* gaseous Ga2(CH2SiMe3)4(dmae)2 (CH2SiMe3 has SMILES C[Si](C)(C)[CH2-]), from the C2/c structure with 2 formula units per primitive unit cell, hypothetical, modelled on the In analogue's crystal packing: rev-vdW-DF2 dipole moment 1.33 D, mean Ga-O bond length 2.020 Å, mean Ga-C bond length 1.989 Å, mean Ga-N bond length 2.665 Å
* gaseous C20H44Cl2N4Si2 (SMILES CC(C)(C)N1CCN(C(C)(C)C)[Si]1(Cl)[Si]1(Cl)N(C(C)(C)C)CCN1C(C)(C)C), from the crystal with space group P21/c, 4 formula units per primitive cell: rev-vdW-DF2 dipole moment 2.14 D, mean Si-Cl bond length 2.128 Å, mean Si-N bond length 1.733 Å, mean Si-Si bond length 2.417 Å
* gaseous C6H18Cl2NSbSi2 (SMILES C[Si](C)(C)[N]([Sb]([Cl])[Cl])[Si](C)(C)C), from the crystal with space group P32, 9 formula units per primitive cell: rev-vdW-DF2 dipole moment 3.77 D, mean Sb-Cl bond length 2.401 Å, mean Sb-N bond length 2.036 Å, mean Si-N bond length 1.777 Å, mean Si-C bond length 1.881 Å
* gaseous RuH(C6H6)(PH2): ωB97X-D3(BJ) dipole moment 2.96 D